Relaxed structures from a DFT study of interstitial Li at the Ga core of the 90° Shockley partial in GaP (F-43m)

They can include metastable forms and reference structures, such as a clean host or a free molecule. Learned potentials proposed many of the starting structures, and made any amorphous part.

The defect in the dipole's cell (Ga288LiP288, charge +3), relaxed in r2SCAN:
577
Lattice="18.8726 -18.9398 0.0166 21.1277 18.9398 -0.0294 0 0 15.4207" pbc="T T T"
P 10.559 -9.866 0.017
P 17.276 -9.855 0.009
P 23.921 -9.838 0.004
Ga 19.506 -9.069 0.007
Ga 26.138 -9.071 0.002
P 19.545 -6.706 0.012
P 26.16 -6.719 0.009
Ga 28.376 -5.96 0.025
Ga 8.255 -5.915 0.006
Ga 15.104 -5.914 0.013
Ga 21.774 -5.914 0.008
P 28.439 -3.595 0.019
P 15.231 -3.548 0.028
P 21.898 -3.55 0.008
Ga 17.507 -2.758 0.017
Ga 24.13 -2.755 -0.001
P 3.251 -0.42 0.002
P 17.817 -0.406 0.039
Ga 20.065 0.408 0.004
P 34.08 2.712 -0.001
P 20.338 2.76 0.007
P 13.823 2.896 0.001
Ga 16.024 3.618 0.013
Ga 22.584 3.561 -0.001
P 22.685 5.919 0.001
P 29.432 5.859 0.031
P 16.077 5.954 0.013
Ga 18.287 6.724 0.004
Ga 24.926 6.696 0.003
Ga 31.677 6.677 -0.004
P 11.671 9.06 -0.007
P 18.296 9.074 0.005
P 24.954 9.062 -0.004
Ga 13.882 9.821 0.03
Ga 27.189 9.845 0.005
Ga 20.506 9.863 -0.006
P 20.459 12.223 -0.013
P 27.156 12.218 -0.015
Ga 16.05 12.947 -0.007
Ga 22.671 13.008 -0.02
Ga 29.418 3.469 0.087
P 13.852 12.163 0.071
Ga 30.66 -2.893 0.225
Ga 13.445 0.614 0.285
P 31.264 -0.601 0.747
Ga 11.141 0.631 1.245
P 33.331 -0.601 1.637
P 11.745 -3.416 1.825
P 10.58 2.858 1.793
Ga 6.232 3.625 1.849
P 16.322 -16.17 1.928
Ga 18.535 -15.367 1.929
P 18.426 -13.011 1.931
P 25.043 -12.978 1.912
Ga 13.911 -12.257 1.937
Ga 20.638 -12.218 1.928
P 13.909 -9.868 1.935
P 20.612 -9.861 1.932
P 27.223 -9.866 1.926
Ga 9.438 -9.051 1.947
Ga 16.154 -9.075 1.94
Ga 22.824 -9.065 1.932
Ga 29.441 -9.135 1.933
P 29.432 -6.804 1.94
P 16.197 -6.699 1.95
P 22.857 -6.71 1.934
P 9.445 -6.649 1.93
Ga 18.445 -5.917 1.941
Ga 25.074 -5.937 1.932
Ga 11.698 -5.826 1.894
P 4.795 -3.562 1.931
P 25.168 -3.577 1.927
Ga 33.75 -2.923 1.931
Ga 27.382 -2.824 1.94
Ga 14.108 -2.712 1.927
Ga 20.825 -2.749 1.934
P 27.707 -0.465 1.869
P 6.624 -0.41 1.904
P 21.144 -0.397 1.919
Ga 4.328 0.414 1.903
Ga 23.413 0.406 1.863
Ga 37.748 0.411 1.885
P 4.069 2.771 1.902
P 17.041 2.765 1.943
P 23.7 2.757 1.916
Ga 32.837 3.43 1.928
Ga 25.982 3.518 1.92
Ga 19.266 3.56 1.938
Ga 12.742 3.707 1.901
P 32.793 5.834 1.916
P 19.361 5.917 1.933
P 26.055 5.891 1.924
P 12.771 6.019 1.929
Ga 8.373 6.739 1.883
Ga 14.993 6.733 1.94
Ga 21.584 6.712 1.929
P 21.61 9.073 1.925
P 28.333 9.055 1.934
Ga 17.194 9.85 1.935
Ga 23.836 9.858 1.922
P 17.149 12.2 1.931
P 23.799 12.224 1.912
Ga 19.346 13.001 1.917
Ga 26.024 13.01 1.914
P 19.232 15.36 1.901
Ga 21.421 16.166 1.894
P 21.107 18.528 1.892
Ga 31.628 -6.054 2.042
P 18.574 -3.551 1.952
Ga 7.025 -2.775 1.952
P 14.59 -0.389 2.04
Ga 16.815 0.411 1.991
Ga 28.311 6.662 1.963
P 14.989 9.068 1.954
P 30.492 2.652 2.065
P 31.587 -3.717 2.174
Ga 29.86 0.363 2.377
P 11.1 -0.314 3.575
Ga 26.602 0.382 3.748
Ga 34.295 0.386 3.709
Ga 9.549 3.626 3.749
Ga 23.941 -12.218 3.849
P 12.812 -6.637 3.841
P 8.332 -3.407 3.849
Ga 10.688 -2.664 3.803
P 3.307 -0.415 3.84
P 24.394 -0.411 3.825
P 36.594 -0.416 3.751
Ga 1.064 0.407 3.829
Ga 7.232 0.629 3.84
P 34.051 2.735 3.833
P 13.734 2.789 3.829
P 7.318 2.91 3.82
Ga 22.596 3.556 3.847
Ga 36.297 3.552 3.819
P 9.473 5.965 3.808
Ga 24.938 6.704 3.85
P 24.972 9.079 3.846
P 20.456 12.215 3.845
P 27.207 12.269 3.838
Ga 22.668 13.003 3.839
P 22.55 15.366 3.825
Ga 18.122 16.169 3.821
P 19.652 -16.174 3.853
Ga 21.846 -15.364 3.852
P 15.067 -13.024 3.859
P 21.744 -13.015 3.855
Ga 17.298 -12.229 3.857
P 10.558 -9.875 3.87
P 17.277 -9.865 3.861
P 23.91 -9.873 3.856
Ga 19.506 -9.075 3.859
Ga 26.117 -9.109 3.852
Ga 12.79 -9.038 3.855
P 26.118 -6.772 3.859
P 19.548 -6.713 3.863
Ga 28.338 -6.088 3.866
Ga 15.08 -5.883 3.873
Ga 21.773 -5.917 3.859
Ga 8.322 -5.829 3.862
P 28.33 -3.769 3.854
P 21.894 -3.557 3.858
P 34.839 -3.621 3.875
P 15.174 -3.507 3.887
Ga 3.627 -2.782 3.853
Ga 24.121 -2.768 3.851
Ga 17.474 -2.742 3.875
P 17.819 -0.393 3.931
Ga 13.454 0.43 3.918
Ga 20.086 0.406 3.874
P 27.076 2.711 3.872
P 20.35 2.76 3.859
Ga 15.965 3.559 3.864
P 16.048 5.914 3.868
P 22.696 5.921 3.851
P 29.426 5.852 3.917
Ga 18.266 6.699 3.86
Ga 31.677 6.666 3.852
Ga 11.677 6.753 3.855
P 11.663 9.081 3.862
P 18.287 9.055 3.858
Ga 13.888 9.807 3.889
Ga 20.498 9.853 3.853
Ga 27.212 9.877 3.855
P 13.868 12.141 3.928
Ga 16.049 12.962 3.865
Ga 29.402 3.463 3.984
Ga 30.445 -2.922 4.104
P 29.877 -0.616 4.646
P 27.802 -0.608 5.514
Ga 10.49 0.634 5.581
P 33.42 -0.467 5.685
Ga 37.723 0.403 5.688
P 10.564 2.917 5.741
Ga 8.379 6.74 5.746
P 21.118 18.537 5.715
P 16.303 -16.176 5.776
Ga 18.525 -15.376 5.779
P 18.418 -13.017 5.786
P 25.048 -12.971 5.785
Ga 13.944 -12.218 5.787
Ga 20.633 -12.226 5.785
P 20.605 -9.867 5.788
P 27.226 -9.861 5.778
P 13.924 -9.843 5.779
Ga 9.437 -9.052 5.798
Ga 16.166 -9.064 5.786
Ga 22.817 -9.074 5.782
Ga 29.439 -9.111 5.808
P 29.431 -6.778 5.814
P 9.445 -6.651 5.793
P 16.206 -6.697 5.786
P 22.846 -6.721 5.787
Ga 25.062 -5.962 5.786
Ga 18.452 -5.916 5.788
Ga 11.699 -5.841 5.784
P 4.808 -3.559 5.773
P 18.58 -3.555 5.788
P 25.134 -3.61 5.786
P 11.75 -3.436 5.782
Ga 27.344 -2.915 5.764
Ga 7.039 -2.768 5.758
Ga 20.83 -2.753 5.786
Ga 33.732 -2.831 5.787
Ga 14.076 -2.683 5.83
P 6.621 -0.398 5.797
P 21.153 -0.402 5.792
Ga 4.338 0.421 5.765
Ga 16.674 0.416 5.841
Ga 23.388 0.416 5.77
P 4.081 2.777 5.761
P 17.025 2.763 5.794
P 23.684 2.766 5.782
Ga 25.949 3.546 5.775
Ga 32.92 3.539 5.8
Ga 6.243 3.634 5.796
Ga 12.8 3.648 5.781
Ga 19.261 3.552 5.782
P 19.361 5.914 5.785
P 26.045 5.911 5.785
P 32.842 5.906 5.778
P 12.768 5.977 5.779
Ga 14.988 6.72 5.799
Ga 21.586 6.707 5.778
Ga 28.297 6.687 5.819
P 14.987 9.059 5.815
P 21.614 9.071 5.778
P 28.328 9.071 5.79
Ga 17.196 9.838 5.786
Ga 23.84 9.855 5.774
P 17.157 12.187 5.782
P 23.805 12.224 5.765
Ga 19.348 13.008 5.77
Ga 26.031 13.01 5.763
P 19.234 15.371 5.752
Ga 21.427 16.173 5.75
Ga 31.638 -6.042 5.868
P 30.686 2.7 5.925
P 31.605 -3.702 5.95
P 14.348 -0.321 5.95
Ga 31.284 0.406 6.229
P 9.807 -0.414 7.529
Ga 10.425 -2.741 7.645
P 24.546 -0.409 7.636
P 36.74 -0.422 7.646
Ga 26.854 0.386 7.584
Ga 34.534 0.373 7.564
P 19.647 -16.174 7.703
Ga 21.843 -15.368 7.709
P 15.071 -13.012 7.717
P 21.75 -13.011 7.708
Ga 17.302 -12.22 7.716
Ga 23.94 -12.181 7.706
P 10.558 -9.865 7.729
P 17.276 -9.855 7.717
P 23.923 -9.836 7.708
Ga 12.799 -9.06 7.711
Ga 19.505 -9.069 7.716
Ga 26.138 -9.067 7.704
P 12.838 -6.676 7.693
P 19.545 -6.705 7.72
P 26.16 -6.717 7.714
Ga 28.376 -5.96 7.735
Ga 8.263 -5.905 7.721
Ga 15.099 -5.907 7.713
Ga 21.774 -5.914 7.716
P 28.439 -3.594 7.729
P 34.833 -3.644 7.7
P 8.183 -3.533 7.716
P 15.224 -3.54 7.709
P 21.898 -3.55 7.715
Ga 3.66 -2.765 7.711
Ga 17.5 -2.754 7.716
Ga 24.129 -2.755 7.707
P 3.347 -0.4 7.718
P 17.825 -0.404 7.715
Ga 1.069 0.406 7.685
Ga 20.066 0.408 7.698
Ga 7.616 0.47 7.747
P 27.113 2.731 7.677
P 34.081 2.714 7.709
P 7.348 2.818 7.696
P 20.34 2.761 7.712
P 13.836 2.902 7.731
Ga 16.033 3.625 7.727
Ga 22.584 3.563 7.707
Ga 36.304 3.565 7.691
Ga 9.501 3.683 7.696
P 22.686 5.922 7.711
P 29.432 5.859 7.742
P 9.472 6.004 7.679
P 16.084 5.962 7.727
Ga 11.687 6.741 7.71
Ga 18.293 6.731 7.715
Ga 24.927 6.699 7.713
Ga 31.676 6.679 7.708
P 11.674 9.069 7.709
P 18.302 9.081 7.716
P 24.957 9.067 7.707
Ga 13.886 9.826 7.744
Ga 20.512 9.871 7.706
Ga 27.192 9.851 7.717
P 20.468 12.231 7.698
P 27.164 12.226 7.7
Ga 16.052 12.95 7.705
Ga 22.682 13.018 7.693
P 22.573 15.382 7.677
Ga 18.123 16.151 7.683
Ga 29.417 3.469 7.798
P 13.854 12.167 7.783
Ga 30.659 -2.893 7.935
Ga 13.42 0.608 7.974
P 31.262 -0.6 8.458
Ga 11.212 0.627 9.083
P 33.329 -0.6 9.345
P 11.783 -3.445 9.524
P 16.326 -16.169 9.634
Ga 18.539 -15.367 9.636
P 18.428 -13.01 9.638
P 25.04 -12.963 9.62
Ga 13.911 -12.256 9.647
Ga 20.641 -12.219 9.637
P 13.909 -9.866 9.644
P 20.613 -9.861 9.64
P 27.219 -9.843 9.633
Ga 16.154 -9.073 9.647
Ga 22.825 -9.065 9.64
Ga 29.442 -9.127 9.648
P 22.857 -6.71 9.642
P 9.45 -6.642 9.646
Ga 18.445 -5.916 9.648
Ga 25.074 -5.936 9.64
Ga 11.709 -5.842 9.595
P 25.167 -3.575 9.636
P 4.823 -3.536 9.648
Ga 33.751 -2.921 9.641
Ga 27.381 -2.823 9.65
Ga 14.135 -2.709 9.62
Ga 20.825 -2.748 9.64
P 27.705 -0.464 9.58
P 21.144 -0.395 9.62
Ga 23.413 0.406 9.57
Ga 37.76 0.414 9.582
P 4.068 2.77 9.617
P 23.701 2.758 9.624
P 10.569 2.853 9.577
Ga 32.837 3.43 9.638
Ga 25.983 3.519 9.63
Ga 6.22 3.641 9.601
Ga 19.276 3.564 9.645
Ga 12.735 3.701 9.628
P 32.794 5.834 9.626
P 19.369 5.922 9.643
P 26.056 5.893 9.634
Ga 21.59 6.718 9.639
Ga 8.362 6.769 9.598
P 21.617 9.08 9.635
P 28.335 9.059 9.645
Ga 17.197 9.853 9.645
Ga 23.842 9.868 9.633
P 17.152 12.204 9.641
P 23.812 12.236 9.624
Ga 19.349 13.005 9.627
Ga 26.038 13.033 9.628
P 19.236 15.364 9.609
Ga 21.427 16.169 9.601
P 21.124 18.533 9.578
Ga 9.438 -9.045 9.659
P 29.433 -6.798 9.652
P 16.196 -6.698 9.651
P 18.574 -3.549 9.652
Ga 7.049 -2.7 9.669
P 14.654 -0.393 9.7
P 6.724 -0.335 9.746
Ga 4.434 0.419 9.656
Ga 16.855 0.408 9.672
P 17.058 2.767 9.651
P 12.776 6.017 9.651
Ga 14.995 6.734 9.653
Ga 28.312 6.665 9.673
P 14.992 9.07 9.666
Ga 31.629 -6.05 9.754
P 30.492 2.652 9.775
P 31.587 -3.714 9.885
Ga 29.859 0.363 10.088
P 11.331 -0.356 11.29
P 36.599 -0.414 11.45
Ga 34.299 0.387 11.415
Ga 10.725 -2.675 11.48
P 3.29 -0.408 11.532
P 24.389 -0.41 11.536
Ga 1.06 0.408 11.525
Ga 26.599 0.382 11.459
P 34.052 2.736 11.542
P 13.76 2.779 11.538
P 7.276 2.912 11.535
Ga 36.298 3.553 11.527
Ga 9.469 3.698 11.499
P 9.468 6.022 11.514
Ga 22.667 13.005 11.548
P 22.547 15.367 11.532
Ga 18.123 16.17 11.528
P 19.645 -16.173 11.562
Ga 21.84 -15.366 11.563
P 15.068 -13.023 11.568
P 21.742 -13.014 11.565
Ga 17.3 -12.228 11.566
Ga 23.938 -12.212 11.562
P 10.56 -9.874 11.58
P 17.277 -9.863 11.57
P 23.907 -9.867 11.567
Ga 19.507 -9.074 11.568
Ga 26.112 -9.099 11.564
Ga 12.792 -9.04 11.568
P 26.116 -6.765 11.57
P 19.547 -6.711 11.572
P 12.817 -6.638 11.553
Ga 28.337 -6.084 11.578
Ga 15.088 -5.892 11.581
Ga 21.773 -5.916 11.569
Ga 8.329 -5.795 11.573
P 28.329 -3.766 11.565
P 21.892 -3.556 11.567
P 34.841 -3.619 11.584
P 15.196 -3.516 11.581
P 8.345 -3.369 11.571
Ga 3.622 -2.77 11.558
Ga 24.12 -2.768 11.561
Ga 17.492 -2.743 11.583
P 17.839 -0.394 11.63
Ga 13.58 0.415 11.6
Ga 20.101 0.408 11.582
P 27.076 2.711 11.583
P 20.358 2.763 11.568
Ga 15.975 3.563 11.567
Ga 22.602 3.559 11.557
P 16.054 5.916 11.578
P 22.7 5.924 11.561
P 29.427 5.853 11.627
Ga 18.27 6.702 11.569
Ga 24.941 6.709 11.56
Ga 31.678 6.666 11.563
Ga 11.678 6.763 11.572
P 11.669 9.091 11.575
P 18.289 9.056 11.568
P 24.977 9.085 11.557
Ga 13.891 9.813 11.601
Ga 20.499 9.855 11.562
Ga 27.217 9.887 11.564
P 13.87 12.145 11.639
P 20.457 12.216 11.554
P 27.216 12.281 11.55
Ga 16.051 12.965 11.575
Ga 7.656 0.604 11.742
Ga 29.402 3.463 11.694
Ga 30.445 -2.92 11.815
P 29.876 -0.614 12.358
Ga 9.849 0.646 12.811
P 27.801 -0.607 13.225
P 33.424 -0.466 13.393
Ga 37.715 0.402 13.393
P 10.522 2.839 13.396
P 21.103 18.536 13.413
P 16.299 -16.177 13.487
Ga 18.519 -15.375 13.488
P 18.417 -13.016 13.496
P 25.037 -12.966 13.5
Ga 13.946 -12.218 13.498
Ga 20.632 -12.225 13.493
P 20.604 -9.866 13.499
P 13.925 -9.841 13.493
P 27.22 -9.848 13.491
Ga 9.439 -9.051 13.506
Ga 16.168 -9.065 13.498
Ga 22.817 -9.074 13.495
Ga 29.437 -9.107 13.518
P 29.431 -6.775 13.525
P 16.208 -6.697 13.499
P 22.845 -6.721 13.5
P 9.446 -6.646 13.5
Ga 25.062 -5.962 13.501
Ga 11.706 -5.861 13.504
Ga 18.455 -5.917 13.501
P 4.789 -3.567 13.478
P 18.582 -3.554 13.504
P 25.134 -3.61 13.498
P 11.758 -3.432 13.506
Ga 27.343 -2.914 13.476
Ga 20.833 -2.753 13.499
Ga 33.733 -2.83 13.496
Ga 6.996 -2.714 13.464
Ga 14.143 -2.724 13.54
P 6.449 -0.392 13.491
P 21.148 -0.4 13.511
Ga 4.262 0.41 13.488
Ga 23.385 0.416 13.485
P 4.056 2.773 13.477
P 17.036 2.774 13.503
P 23.684 2.766 13.494
Ga 25.95 3.547 13.486
Ga 32.922 3.538 13.51
Ga 6.22 3.636 13.475
Ga 12.732 3.591 13.465
Ga 19.272 3.556 13.493
P 12.757 5.938 13.482
P 19.363 5.916 13.496
P 26.046 5.912 13.495
P 32.844 5.906 13.488
Ga 14.971 6.703 13.506
Ga 21.588 6.707 13.488
Ga 28.298 6.688 13.528
Ga 8.365 6.757 13.452
P 14.981 9.047 13.524
P 21.612 9.069 13.488
P 28.329 9.073 13.499
Ga 17.19 9.831 13.496
Ga 23.838 9.853 13.484
P 17.154 12.181 13.492
P 23.799 12.218 13.474
Ga 19.344 13.004 13.479
Ga 26.022 13.009 13.469
P 19.228 15.367 13.461
Ga 21.418 16.171 13.456
Ga 31.638 -6.04 13.578
Ga 16.752 0.43 13.557
P 30.688 2.7 13.635
P 31.606 -3.701 13.66
P 14.429 -0.338 13.673
Li 11.939 -0.805 13.771
Ga 31.287 0.406 13.938
P 9.76 -0.385 15.074
P 24.546 -0.409 15.348
Ga 26.854 0.386 15.295
Ga 34.535 0.371 15.276
Ga 9.486 3.666 15.319
P 19.634 -16.174 15.418
Ga 21.83 -15.364 15.412
P 15.072 -13.013 15.428
P 21.745 -13.008 15.422
Ga 17.302 -12.221 15.428
Ga 23.937 -12.182 15.416
Ga 12.798 -9.059 15.425
P 12.839 -6.669 15.418
P 34.832 -3.646 15.411
P 8.148 -3.546 15.406
Ga 3.635 -2.777 15.412
Ga 10.36 -2.72 15.374
P 36.742 -0.422 15.359
Ga 1.009 0.402 15.404
Ga 7.55 0.436 15.354
P 27.114 2.731 15.388
P 7.335 2.797 15.374
Ga 36.303 3.563 15.402
P 9.464 5.991 15.372
Ga 11.679 6.73 15.401
P 22.553 15.37 15.387
Ga 18.122 16.149 15.394
